r2SCAN gives Ca4Ag3Sn [#25] a real part of the dielectric function at 633 nm of -7.8 and an ε_2 at 633 nm of 13.

r2SCAN predicts that strontium metaniobate (SrNb2O6) [#162] has a valence-band hole effective mass within the ab plane of 3.1 m0 and a c-axis hole mass m_h,c of 2.1 m0.

r2SCAN gives Cr6RhIr5 [#71] a Fermi-level DOS projected onto Cr 3d orbitals (per eV per Cr atom) of 1.17, a Fermi-level DOS projected onto Rh 4d orbitals (per eV per Rh atom) of 0.73 and a Fermi-level DOS projected onto Ir 5d orbitals (per eV per Ir atom) of 0.86.

r2SCAN gives La6Ag5 [#71] an ε_2^inter(0.5 eV) of 74, an ε_2^inter(0.75 eV) of 32, an ε_2^inter(1 eV) of 20, an ε_2^inter(1.25 eV) of 18, an ε_2^inter(1.5 eV) of 18 and an ε_2^inter(2 eV) of 12.

r2SCAN predicts that Ni3RuGe2 [#26] has an ε_2^inter(3 eV) of 13 and an ε_2^inter(5 eV) of 9.7.

r2SCAN gives Ca2Pt4CuAs3 [P-4m2] an ε_2^inter(0.5 eV) of 36, an ε_2^inter(0.75 eV) of 21, an ε_2^inter(1 eV) of 19, an ε_2^inter(1.25 eV) of 17, an ε_2^inter(1.5 eV) of 18 and an ε_2^inter(2 eV) of 15.

r2SCAN predicts that SrMgAu [P4/nmm] has a gold 5d occupation number per atom of 9.9 and a DOS-weighted average of E − E_F over occupied Au 5d states of -4.86 eV.

r2SCAN+rVV10 gives K2PbPuBr8 [#10] a m_e* (DOS) of 13 m0, an effective DOS N_c (T = 300 K) of 1.1e+21 cm⁻³, an E(next same-spin CB) − E(lowest CB) of 0.19 eV, a m_h of 3.5 m0, a hole density-of-states effective mass of 5.8 m0 and an effective density of states at the valence band edge at 300 K of 3.5e+20 cm⁻³.

r2SCAN predicts that Ba9Nb2O(CN2)N8 [#2] has a stiffness matrix element C24 of 0.2 GPa, a stiffness matrix element C25 of 0.9 GPa, a stiffness matrix element C26 of -1.1 GPa, a stiffness matrix element C34 of 1.1 GPa, a stiffness matrix element C35 of -1.0 GPa and a stiffness matrix element C36 of -2.1 GPa.

r2SCAN predicts that EuPd2Cu3 [P6/mmm] has an electric field gradient (EFG) V_zz at europium nuclei of 12.0 ×10²¹ V/m², an EFG asymmetry (Eu) of 0.00, a modulus of the europium nuclear quadrupole coupling e²Qq/h of 261 MHz, a Eu NQR frequency ν_NQR (highest line) of 78.4 MHz, an electric field gradient (EFG) V_zz at palladium nuclei of -6.94 ×10²¹ V/m² and an EFG asymmetry (Pd) of 0.00.

r2SCAN gives Sr2Rh3CuZn4 [#115] a Fermi-level DOS projected onto Sr 4d orbitals (per eV per Sr atom) of 0.31, a Fermi-level DOS projected onto Rh 4d orbitals (per eV per Rh atom) of 0.40, a Fermi-level DOS projected onto Cu 3d orbitals (per eV per Cu atom) of 0.047 and a Fermi-level DOS projected onto Zn 3d orbitals (per eV per Zn atom) of 0.012.

r2SCAN predicts that Ca3Sn2N2 [P21/m] has an average net Bader charge per Ca atom of 1.42 e, an average net Bader charge per Sn atom of -0.30 e and an average net Bader charge per N atom of -1.83 e.